1. hexagonal MnHfSi in P6₃/mmc, #194, at the lattice parameters of BeHfSi: GGA-PBEsol magnetization M 0.00 Bohr magnetons per atom
2. trigonal CdMn₂SnO₆ in P3̄m1, #164: GGA-PBEsol magnetization M 0.77 Bohr magnetons per atom
3. tetragonal ordered Ge₀.₈Si₀.₂ in I4̄m2, #119: GGA-PBEsol (remark: doubtful: it includes the strain energy of another functional's geometry) heat of formation 0.02 eV per atom
4. B-Nb₂O₅ in C2/c, #15, -1.6% strain applied along the [010] axis: r²SCAN hole conductivity effective mass (directional harmonic mean) 3.322 m0